* calcite-type GaBO3, -0.5% strain applied along the [1-100] axis: HSE06@PBE computed band gap 6.1 eV
* Ca3Y3Sn2 (Pmmm), on the lattice of Ca3La3Sn2: rSCAN computed band gap 0.0 eV
* yttrium lead tin oxide Y2PbSnO6 (No. 155): hybrid DFT (HSE06) computed band gap 2.2 eV
* GaAlPAs (Pmm2), -2.4% uniaxial strain along [010]: rSCAN computed band gap 1.4 eV
* InSbSeTe2, freestanding sheet: hybrid DFT (HSE06) computed band gap 0.5 eV
* gallium aluminum arsenide GaAl2As3 (No. 119), +2% (001) biaxial strain: DFT-LDA computed band gap 0.6 eV
* indium aluminum gallium oxide In2AlGaO6 (No. 8), +1.6% (001) biaxial strain, out-of-plane dimension fixed: HSE06@PBE computed band gap 3.3 eV
* TaWS3Se, freestanding sheet: DFT (PBEsol) computed band gap 0.0 eV
* SnGeSeTe (Pmn21), +1.5% uniaxial strain along [100], other dimensions held: GLLB-SC computed band gap 0.8 eV
* SnGeSb4Te8, freestanding sheet, -1% uniaxial strain along the shortest lattice vector: DFT (PBE) computed band gap 0.5 eV
* Ge3SSeTe (No. 8), +2.4% strain applied along the [001] axis: HSE06@PBE computed band gap 0.3 eV
* hafnium zirconium oxide HfZrO4 (No. 7), +1.6% (001) biaxial strain, out-of-plane dimension fixed: SCAN computed band gap 4.3 eV